* LiNbCl6 (R-3), temperature: 300, bands: hse06, carriers: holes, doping: 19: phonons at Γ and the response to a field (r2SCAN+rVV10) total (electronic + ionic) dielectric constant passed to AMSET 14.9, effective polar phonon frequency in energy units 36 meV
* SrMgSb2 (P4/nmm): DFT (r2SCAN) lowest plasma energy ħω_p over all polarisations 0.21 eV, α$_{sol}$ (flat surface) 54 %, plasmonic FOM (−Re ε/Im ε) at 555 nm 0.00, power reflection coefficient at 555 nm 22 %, daylight transmittance at a film thickness of 10 nm 68 %, reflectance contrast between polarisations at 555 nm 18 points
* B2 AuCd: DFT (r2SCAN) α$_{sol}$ (flat surface) 16 %, plasmonic FOM (−Re ε/Im ε) at 555 nm 1.03, power reflection coefficient at 555 nm 76 %, daylight transmittance at a film thickness of 10 nm 20 %, reflectance contrast between polarisations at 555 nm 0 points
* RbGeBr$_3$ (Pna2$_1$, no. 33): r2SCAN+rVV10 magnetization M 0.00 Bohr magnetons per atom